Calculated properties

## Ca2YZn4Si4 (space group Immm)
r2SCAN meta-GGA results
electrons per atom (filled shells, Y 4d): 2.3
band centre from the Fermi level (filled shells, Y 4d): -2.36 eV
electrons per atom (filled shells, Zn 3d): 9.9
band centre from the Fermi level (filled shells, Zn 3d): -7.89 eV
electrons per atom (filled shells, Si 3p): 3.8
band centre from the Fermi level (filled shells, Si 3p): -3.09 eV

## LaAsP (space group P21/c)
r2SCAN meta-GGA results
electrons per atom (filled shells, La 5d): 2.0
electrons per atom (filled shells, La 4f): 0.2
band centre from the valence band top (filled shells, La 4f): -1.69 eV
electrons per atom (filled shells, As 4s): 1.6
band centre from the valence band top (filled shells, As 4s): -10.69 eV
electrons per atom (filled shells, As 4p): 3.4

## LiFeF6 (space group P42nm)
r2SCAN+U results
electrons per atom (filled shells, Fe 3d): 5.4
band centre from the valence band top (filled shells, Fe 3d): -5.31 eV
electrons per atom (filled shells, F 2p): 5.5
band centre from the valence band top (filled shells, F 2p): -1.80 eV

## Zn2(BO3)(OH)·H2O (space group P1)
r2SCAN+rVV10 results
electrons per atom (filled shells, Zn 3d): 9.9
band centre from the valence band top (filled shells, Zn 3d): -3.93 eV
electrons per atom (filled shells, H 1s): 0.3
band centre from the valence band top (filled shells, H 1s): -6.62 eV
electrons per atom (filled shells, B 2p): 1.0
band centre from the valence band top (filled shells, B 2p): -4.61 eV

## Sc2Fe3Ge (space group P63/mmc)
r2SCAN meta-GGA results
electrons per atom (filled shells, Ge 4p): 3.5
band centre from the Fermi level (filled shells, Ge 4p): -3.46 eV

## Ba3Al2Ge2 (space group Immm)
r2SCAN meta-GGA results
electrons per atom (filled shells, Ba 5p): 6.0
band centre from the Fermi level (filled shells, Ba 5p): -14.00 eV
electrons per atom (filled shells, Al 3p): 2.5
band centre from the Fermi level (filled shells, Al 3p): -2.49 eV
electrons per atom (filled shells, Ge 4s): 1.5
band centre from the Fermi level (filled shells, Ge 4s): -8.12 eV

## La2AuAlSe5 (space group Cmc21)
r2SCAN+rVV10 results
electrons per atom (filled shells, Se 4p): 4.6
band centre from the valence band top (filled shells, Se 4p): -2.58 eV

## Ba5HfN4F2 (space group Amm2)
r2SCAN meta-GGA results
electrons per atom (filled shells, Ba 5p): 5.9
band centre from the valence band top (filled shells, Ba 5p): -12.81 eV
electrons per atom (filled shells, Hf 5d): 2.5
band centre from the valence band top (filled shells, Hf 5d): -1.94 eV
electrons per atom (filled shells, N 2p): 4.5
band centre from the valence band top (filled shells, N 2p): -1.25 eV

## ScMnCoB2 (space group I-4m2)
r2SCAN meta-GGA results
electrons per atom (filled shells, B 2p): 2.7
band centre from the Fermi level (filled shells, B 2p): -3.53 eV

## CsNa2Cl3·2H2O (space group C2/c)
r2SCAN meta-GGA results
electrons per atom (filled shells, Cl 3p): 5.7
band centre from the valence band top (filled shells, Cl 3p): -0.64 eV

## V2Mo4Ge3C3 (space group C2/c)
r2SCAN meta-GGA results
electrons per atom (filled shells, Ge 4p): 2.7
band centre from the Fermi level (filled shells, Ge 4p): -3.85 eV
electrons per atom (filled shells, C 2p): 3.2
band centre from the Fermi level (filled shells, C 2p): -5.32 eV

## AgUI6 (space group P-31m)
r2SCAN+rVV10 results
electrons per atom (filled shells, Ag 4d): 9.9
band centre from the valence band top (filled shells, Ag 4d): -3.10 eV
electrons per atom (filled shells, U 6d): 2.7
electrons per atom (filled shells, U 5f): 2.9
band centre from the valence band top (filled shells, U 5f): -0.97 eV
electrons per atom (filled shells, I 5p): 5.1

## Cd2GeI6 (space group R-3m)
r2SCAN+rVV10 results
electrons per atom (filled shells, Cd 4d): 10
band centre from the valence band top (filled shells, Cd 4d): -8.28 eV
electrons per atom (filled shells, Ge 4s): 2.0
band centre from the valence band top (filled shells, Ge 4s): -6.44 eV
electrons per atom (filled shells, Ge 4p): 1.9
electrons per atom (filled shells, I 5p): 5.4

## Ac3OsBr3 (space group P21/m)
r2SCAN+rVV10 results
electrons per atom (filled shells, Br 4p): 5.3
band centre from the Fermi level (filled shells, Br 4p): -5.49 eV

## Pt2GaSi (space group Pmmn)
r2SCAN meta-GGA results
electrons per atom (filled shells, Pt 5d): 8.9
band centre from the Fermi level (filled shells, Pt 5d): -4.36 eV
electrons per atom (filled shells, Ga 4s): 1.3
band centre from the Fermi level (filled shells, Ga 4s): -6.72 eV
electrons per atom (filled shells, Ga 4p): 2.0
band centre from the Fermi level (filled shells, Ga 4p): -4.08 eV

## RbPbPSe4 (space group P21/m)
r2SCAN+rVV10 results
electrons per atom (filled shells, Se 4p): 4.6
band centre from the valence band top (filled shells, Se 4p): -1.91 eV

## Ti2Fe2Zn (space group Immm)
r2SCAN meta-GGA results
electrons per atom (filled shells, Ti 3d): 3.0
band centre from the Fermi level (filled shells, Ti 3d): -1.71 eV
electrons per atom (filled shells, Fe 3d): 6.9
band centre from the Fermi level (filled shells, Fe 3d): -2.18 eV
electrons per atom (filled shells, Zn 3d): 9.9
band centre from the Fermi level (filled shells, Zn 3d): -7.25 eV

## Ba6Sb3IBr2 (space group C2/m)
r2SCAN+rVV10 results
electrons per atom (filled shells, Ba 5p): 6.0
band centre from the valence band top (filled shells, Ba 5p): -13.28 eV
electrons per atom (filled shells, Sb 5s): 1.8
band centre from the valence band top (filled shells, Sb 5s): -7.27 eV
electrons per atom (filled shells, Sb 5p): 5.0
band centre from the valence band top (filled shells, Sb 5p): -0.45 eV

## andrémeyerite (BaFe2Si2O7)
r2SCAN+U results
electrons per atom (filled shells, Ba 5p): 5.9
band centre from the valence band top (filled shells, Ba 5p): -12.22 eV
electrons per atom (filled shells, Fe 3d): 6.2
band centre from the valence band top (filled shells, Fe 3d): -3.54 eV
electrons per atom (filled shells, Si 3p): 0.9
band centre from the valence band top (filled shells, Si 3p): -5.93 eV

## La2Mg6Ag (space group C2/m)
r2SCAN meta-GGA results
electrons per atom (filled shells, La 5d): 3.1
band centre from the Fermi level (filled shells, La 5d): -1.19 eV
electrons per atom (filled shells, La 4f): 0.1
band centre from the Fermi level (filled shells, La 4f): -0.81 eV
electrons per atom (filled shells, Ag 4d): 9.9
band centre from the Fermi level (filled shells, Ag 4d): -5.34 eV

## Y4RuIr2 (space group R-3m)
r2SCAN meta-GGA results
electrons per atom (filled shells, Y 4d): 2.0
band centre from the Fermi level (filled shells, Y 4d): -2.08 eV
electrons per atom (filled shells, Ru 4d): 7.6
band centre from the Fermi level (filled shells, Ru 4d): -1.40 eV
electrons per atom (filled shells, Ir 5d): 8.1
band centre from the Fermi level (filled shells, Ir 5d): -2.39 eV

## Sc6RhSn2 (space group P-62m)
r2SCAN meta-GGA results
electrons per atom (filled shells, Sn 5p): 3.4
band centre from the Fermi level (filled shells, Sn 5p): -2.52 eV

## Ni2RuPt3 (space group Cmmm)
r2SCAN meta-GGA results
electrons per atom (filled shells, Ni 3d): 8.7
band centre from the Fermi level (filled shells, Ni 3d): -1.99 eV
electrons per atom (filled shells, Ru 4d): 7.2
band centre from the Fermi level (filled shells, Ru 4d): -3.11 eV
electrons per atom (filled shells, Pt 5d): 8.9
band centre from the Fermi level (filled shells, Pt 5d): -3.94 eV

## La3Au3In8 (space group C2/m)
r2SCAN meta-GGA results
electrons per atom (filled shells, In 5s): 1.1
band centre from the Fermi level (filled shells, In 5s): -5.76 eV
electrons per atom (filled shells, In 5p): 2.1
band centre from the Fermi level (filled shells, In 5p): -3.05 eV